DFT results

1. CuGaTe2 (P-4m2): mBJ median ħω of optical transitions 3.931 eV
2. tetragonal Li2CuPS4 (I-42m, No. 121): DFT-r2SCAN mean atomic volume 18.3 Å3/atom
3. trigonal HfNb3Si2C6 (P3m1, No. 156), cell parameters taken from HfTi3Si2C6: DFT-HSE06 computed VBM–CBM gap 0.00 eV
4. tetragonal LaBi (P4/mmm, No. 123), under 4.5 GPa: DFT-PBEsol electronic DOS in a window of about ±0.2 eV centered on the Fermi energy 0.476 states/eV per atom
5. orthorhombic Al2SnO5 (Pnnm, No. 58): DFT-HSE06 density ρ 4.198 g cm⁻³, average nearest-neighbor distance 1.850 angstrom, cell length a 8.054 angstrom, b-axis length 8.449 angstrom, unit cell dimension c 5.876 angstrom, average of the 4 shortest interatomic distances from the Sn site 1.922 angstrom
6. orthorhombic SnHg4SeTe4 (Imm2, No. 44): DFT (LDA) (remark: doubtful: it includes the strain energy of another functional's geometry) ΔEf -0.08 eV atom⁻¹
7. tetragonal Ca2Pd3AgGa4 (P-4m2, No. 115), +1% biaxial strain in (001), no Poisson relaxation: DFT-PBEsol (remark: doubtful) strain energy per atom 1.689 meV per atom
8. trigonal NbWCo6 (P-3m1, No. 164): PET-OMat-S (machine-learned potential) mean atomic volume 11.8 Å3/atom
9. trigonal Fr3HBr2 (P-3m1, No. 164): PET-MAD-S 1.6+D3(BJ) (machine-learned potential) lowest zone-center optical phonon frequency (negative if imaginary) 22.05 cm-1
10. tetragonal CdMnOS (P4/nmm, No. 129): PBEsol+SOC (remark: not the ground state) net magnetic moment μ 1.12 Bohr magnetons per atom
11. orthorhombic CS2 (Cmce, No. 64), under 0.5 GPa: DFT (LDA) (remark: doubtful: it relaxed to a cell whose proportions differ from the given one's by over 8%) electron band mass 0.54 m0
12. triclinic C4H5BrN2O (P-1, No. 2), under 2 GPa: HSE12+SOC computed Eg (direct) 5.146 eV, directional harmonic mean hole mass ⟨1/mh*⟩⁻¹ 2.420 m0
13. Co7SnAl4 (P-3m1): DFT-PBEsol (remark: without LO-TO splitting) top zone-centre optical mode 386 cm-1
14. rhombohedral CaRhF6 (R-3m, No. 166): DFT-r2SCAN mean atomic volume 12.2 Å3/atom
15. orthorhombic RuPt4NiAl4 (Amm2, No. 38): DFT-PBEsol lowest zone-center optical phonon frequency (negative if imaginary) 48.51 cm-1
16. monoclinic Cu2HgAl2S5 (Cc, No. 9): MACE-MPA-0 (machine-learned potential) mean atomic volume 20.7 Å3/atom